Calculated properties

1. cubic Y2O3, calcium substituting for yttrium neighboring aluminum substituting for yttrium, net charge -1, at the Y lattice position having 6 O atoms 2.25 to 2.33 Å away: DFT-r2SCAN Bader charge of one O atom 1.1 Å from the defect center -1.58 e, average Bader charge of 2 O atoms 2.7 Å from the defect center (lower-valued of 2 types at that distance) -1.56 e, O QTAIM charge (single atom, 2.7 Å from the defect centre, higher-valued of 2 site types there) -1.46 e, average Bader charge of 2 O atoms 3.0 Å from the defect center -1.46 e, Bader charge of one Y atom 3.0 Å from the defect center 2.19 e, Bader charge of one O atom 3.3 Å from the defect center -1.43 e
2. HfZrO4 (space group Pc), W on Hf's site next to interstitial H, net spin 2 μB at charge -1 and 1 μB at charge -2, in a metastable form at charge -2: DFT-r2SCAN ΔQ (-1/-2) 4.92 amu^½ Å, maximum displacement of any atom between the q = -1 and q = -2 geometries 0.23 Å
3. Ga2O3(s) (space group C2/m), etch reaction 1/2 Ga2O3(s) + 3 iPrOH(g) → Ga(OiPr)3(g) + 1.5 H2O(g): RPBE//r2SCAN+rVV10 (remark: only r2SCAN+rVV10 has a lab check's verdict) ΔE_rxn per atom removed (overall reaction) 1.05 eV
4. the gas-phase protolysis WOF4 + HBr → WOBrF3 + HF: PW6B95-D3(BJ)//ωB97X-D3(BJ) (remark: the same calculation in ωB97M-V missed its lab check on activation energies) enthalpy barrier at 298 K with respect to the free reactants on the singlet potential energy surface 46.6 kJ/mol